Computed values

[B2GP-PLYP-D3(BJ)//ωB97X-D3(BJ)] gaseous Mo(CO)3(NH3)⁺, doublet, cation of: amminetricarbonylmolybdenum: electronic energy of the quartet relative to the doublet = 0.56 eV
[ωB97M-V//ωB97X-D3(BJ)] gaseous ZrMeCl⁻, doublet, anion of: chloro(methyl)zirconium: electronic energy of the quartet relative to the doublet = 0.39 eV
[r2SCAN-D4//ωB97X-D3(BJ)] gaseous MoOI2⁻, doublet, anion of: diiodooxomolybdenum: electronic energy of the quartet relative to the doublet = 0.01 eV
[PBE0-D3(BJ)//ωB97X-D3(BJ)] gaseous RuO⁺, doublet, cation of: ruthenium monoxide (remark: a ground state's spin is unsure): electronic energy of the quartet relative to the doublet = -0.22 eV
[r2SCAN-D4//ωB97X-D3(BJ)] gaseous Ir(OAc)⁻, doublet, rearranged, anion of: (acetato)iridium (remark: a ground state's spin is unsure): electronic energy of the quartet relative to the doublet = -0.02 eV
[PBE0-D3(BJ)//ωB97X-D3(BJ)] gaseous IrS2, name: iridium disulfide: electronic energy of the quartet relative to the doublet = 0.12 eV
[r2SCAN-D4//ωB97X-D3(BJ)] gaseous IrCl2Br2, name: dibromodichloroiridium (remark: a ground state's spin is unsure): electronic energy of the quartet relative to the doublet = -0.22 eV
[PBE0-D3(BJ)//ωB97X-D3(BJ)] gaseous Mo(CO)3(PF3)⁺, doublet, cation of: tricarbonyl(trifluorophosphine)molybdenum: electronic energy of the quartet relative to the doublet = 0.38 eV
[r2SCAN-D4//ωB97X-D3(BJ)] gaseous Ru(iPrCp), name: (isopropylcyclopentadienyl)ruthenium: electronic energy of the quartet relative to the doublet = 0.33 eV
[r2SCAN-D4//ωB97X-D3(BJ)] gaseous MoCp2Me2⁻, doublet, anion of: bis(cyclopentadienyl)dimethylmolybdenum: electronic energy of the quartet relative to the doublet = 0.18 eV
[ωB97M-V//ωB97X-D3(BJ)] gaseous IrClBr3, name: tribromochloroiridium (remark: a ground state's spin is unsure): electronic energy of the quartet relative to the doublet = 0.09 eV
[ωB97M-V//ωB97X-D3(BJ)] gaseous IrCl2(OH)⁻, doublet, anion of: dichloro(hydroxo)iridium: electronic energy of the quartet relative to the doublet = 0.39 eV